Calculated properties

We ran HSE on the point defect Au_{Rh} in Pt3 Rh1 in I4/mmm (substituted fraction x = 1/8) and found that its substitution energy is 0.35 eV. We ran HSE on a (110)-oriented surface of ordered ZnSe0.5Te0.5 in I-42d (d_slab = 14.5 Å) and found that its electron affinity is 3.46 eV.